r²SCAN+rVV10 gives the reaction O-H* + TiF4 → O-TiF3* + HF (first ligand exchange) on OH-terminated α-cristobalite SiO2(101) with 4.9 OH nm⁻² as single silanols (computational cell spanning 1.63 nm^2) a H-F distance at the transition state (a bond that the reaction forms) of 1.40 Å, a Ti-O distance at the transition state (a bond that the reaction forms) of 2.01 Å, a O-H distance at the transition state (a bond that the reaction breaks) of 1.05 Å, a Ti-F distance at the transition state (a bond that the reaction breaks) of 1.91 Å and a lower bound on the transition state's imaginary frequency of 245 cm-1.